DFT results

We ran phonons alone in r2SCAN, at 300 K on PdBi₂ intermetallic (Fm-3m) and found that its mean free path of electrons at 300 K in r2SCAN is 14.1 nm. When BiAuBaLiAs (P4/nmm) is calculated with phonons alone in r2SCAN, at 300 K, the mean free path of electrons at 300 K in r2SCAN is 8.5 nm. When nickel aluminum silicide (Ni₂AlSi) (P4/mmm) is calculated with phonons alone in r2SCAN, at 300 K, the mean free path of electrons at 300 K in r2SCAN is 18.5 nm. When KCu2Se2 (I4/mmm) is calculated with phonons alone in r2SCAN, at 300 K, the mean free path of electrons at 300 K in r2SCAN is 5.2 nm. When LiMgPtIn intermetallic (F-43m) is calculated with phonons alone in r2SCAN, at 300 K, the mean free path of electrons at 300 K in r2SCAN is 16.8 nm. When NiLaAsH (P4/nmm) is calculated with phonons alone in r2SCAN, at 300 K, the mean free path of electrons at 300 K in r2SCAN is 2.1 nm. We ran phonons alone in r2SCAN, at 300 K on LiIr₃ intermetallic (Imm2) and found that its mean free path of electrons at 300 K in r2SCAN is 6.1 nm. When Hf₂GeTeSe (R3m) is calculated with phonons alone in r2SCAN, at 300 K, the mean free path of electrons at 300 K in r2SCAN is 12.0 nm. When SrPt₂Cd₂ intermetallic (I4/mmm) is calculated with phonons alone in r2SCAN, at 300 K, the mean free path of electrons at 300 K in r2SCAN is 14.9 nm. When sodium calcium copper arsenide (NaCaCu₂As₂) (P-3m1) is calculated with phonons alone in r2SCAN, at 300 K, the mean free path of electrons at 300 K in r2SCAN is 20.1 nm. When KCu2S2 (I4/mmm) is calculated with phonons alone in r2SCAN, at 300 K, the mean free path of electrons at 300 K in r2SCAN is 4.6 nm. When lithium magnesium platinum antimonide (LiMgPtSb) (F-43m) is calculated with phonons alone in r2SCAN, at 300 K, the mean free path of electrons at 300 K in r2SCAN is 15.3 nm. When rubidium cobalt phosphide (RbCo₂P₂) (I4/mmm) is calculated with phonons alone in r2SCAN, at 300 K, the mean free path of electrons at 300 K in r2SCAN is 13.3 nm. When titanium cadmium nitride (Ti₃CdN) (Pm-3m) is calculated with phonons alone in r2SCAN, at 300 K, the mean free path of electrons at 300 K in r2SCAN is 3.0 nm. When Sc2NH2 (P-3m1) is calculated with phonons alone in r2SCAN, at 300 K, the mean free path of electrons at 300 K in r2SCAN is 6.6 nm. We ran phonons alone in r2SCAN, at 300 K on TiNbMo4 (P4/mmm) and found that its mean free path of electrons at 300 K in r2SCAN is 13.1 nm. When Ti4InB2C2 (R3m) is calculated with phonons alone in r2SCAN, at 300 K, the mean free path of electrons at 300 K in r2SCAN is 23.2 nm. We ran phonons alone in r2SCAN, at 300 K on Ti₄GeSiN₂ (P-6m2) and found that its mean free path of electrons at 300 K in r2SCAN is 6.9 nm. We ran phonons alone in r2SCAN, at 300 K on NiAs-type ScTe and found that its mean free path of electrons at 300 K in r2SCAN is 4.8 nm. When Sc₂PtZn intermetallic (Fm-3m) is calculated with phonons alone in r2SCAN, at 300 K, the mean free path of electrons at 300 K in r2SCAN is 4.7 nm. When LaPd2Pt (P4/mmm) is calculated with phonons alone in r2SCAN, at 300 K, the mean free path of electrons at 300 K in r2SCAN is 22.3 nm. We ran phonons alone in r2SCAN, at 300 K on NaLiAu intermetallic (Fmmm) and found that its mean free path of electrons at 300 K in r2SCAN is 21.6 nm. We ran phonons alone in r2SCAN, at 300 K on sodium calcium nitride (NaCa₃N) (P3m1) and found that its mean free path of electrons at 300 K in r2SCAN is 29.0 nm. We ran phonons alone in r2SCAN, at 300 K on thorium indium hydride (Th₂InH₄) (I4/mcm) and found that its mean free path of electrons at 300 K in r2SCAN is 9.6 nm. When CuSe2 (Pa-3) is calculated with phonons alone in r2SCAN, at 300 K, the mean free path of electrons at 300 K in r2SCAN is 3.3 nm. When strontium nitride (Sr₂N) (R-3m) is calculated with phonons alone in r2SCAN, at 300 K, the mean free path of electrons at 300 K in r2SCAN is 44.6 nm. When SnZr₂C MAX phase is calculated with phonons alone in r2SCAN, at 300 K, the mean free path of electrons at 300 K in r2SCAN is 9.1 nm. When actinium nickel germanide (AcNiGe₃) (I4mm) is calculated with phonons alone in r2SCAN, at 300 K, the mean free path of electrons at 300 K in r2SCAN is 14.4 nm. We ran phonons alone in r2SCAN, at 300 K on ZrCu2Be3 (P6/mmm) and found that its mean free path of electrons at 300 K in r2SCAN is 9.3 nm. We ran phonons alone in r2SCAN, at 300 K on YCoIn₅ intermetallic (P4/mmm) and found that its mean free path of electrons at 300 K in r2SCAN is 14.5 nm. When SrMg₂Zn₂ intermetallic (I4/mmm) is calculated with phonons alone in r2SCAN, at 300 K, the mean free path of electrons at 300 K in r2SCAN is 10.0 nm. We ran phonons alone in r2SCAN, at 300 K on LuPaPt₄ intermetallic (I4mm) and found that its mean free path of electrons at 300 K in r2SCAN is 15.3 nm.